{"formula": "Ti4RhAg", "sg": "P4/mmm", "xc": "DFT-r2SCAN", "heat of formation [eV atom⁻¹]": -0.35}
{"formula": "triclinic Ba2Se3", "sg": "P-1", "case": "(0 0 1) slab, thickness t = 6.5 Å", "xc": "DFT-HSE06", "surface energy σ [J m⁻²]": 0.26}